Calculated properties

Q: What does B3LYP-D4/C-PCM with no outer waters give for aqueous [Ru(C10H12N2O8)(OH)]²⁻ (octahedral, doublet, ligand bound by 2 amine N and 3 carboxyl O; ligand, in any protonation state: ethylenediaminetetraacetate)?
A: The O-H bond length of the most positive H is 0.970 Å, the zero-point energy is 661.9 kJ/mol and the coordination number of Ru is 6.

Q: What does B3LYP-D4/C-PCM with no outer waters give for TiO(C6H5NO2)(H2O)4²⁺ (aq) (distorted octahedral, singlet, ligand bound by 1 carboxyl O, protonated at ring N; ligand, in any protonation state: picolinate)?
A: The O-H bond length of the most positive H is 0.972 Å, the zero-point energy is 547.9 kJ/mol and the coordination number of Ti is 6.